paraelectric lithium tantalate, uniaxial strain ∥ [1-100]: -0.75%
functional: PBEsol
lowest optical phonon at the zone centre (negative if imaginary): -166.9 cm⁻¹